According to r2SCAN molecular dynamics, one impact of a neutral 5 eV Cl atom on bare Mo(110) (incident along the normal, aimed at a point 0.1 Å from the highest Mo atom, on a line that passes 0.10 Å from Mo at the top and 1.47 Å from Mo 2.1 Å below the top, slab at 0 K, at the moment of the greatest force on the projectile) (remark: one trajectory, not a mean) has a force felt by the impacting particle of 33.3 eV/Å, a rNN(projectile–Mo) of 1.68 Å, a depth z of the projectile (z = 0 at the topmost host atom, z > 0 below) of -1.68 Å and an instantaneous projectile kinetic energy of 0.72 eV.